Computed values

We ran r²SCAN on Zr11Rh4B25 [P-3m1] and found that its ρ_calc is 6.72 g cm⁻³, its formation energy ΔE_cp relative to the most competing phases is 48 meV atom⁻¹, its cohesion energy is 6.88 eV atom⁻¹ and its density of states at the Fermi energy is 0.19 per eV per atom.
When InGaS3 [P61] is calculated with r²SCAN, the ρ_calc is 3.89 g cm⁻³, the formation energy ΔE_cp relative to the most competing phases is -9 meV atom⁻¹ and the cohesion energy is 3.60 eV atom⁻¹.
We ran r²SCAN on Tl2Sr2TiNb2O10 [Ccc2] and found that its ρ_calc is 6.63 g cm⁻³, its formation energy ΔE_cp relative to the most competing phases is -7 meV atom⁻¹ and its cohesion energy is 5.97 eV atom⁻¹.
When Cs2ZnSnS4 [Fddd] is calculated with r2SCAN+rVV10, the ρ_calc is 3.80 g cm⁻³, the formation energy ΔE_cp relative to the most competing phases is 23 meV atom⁻¹ and the cohesion energy is 3.47 eV atom⁻¹.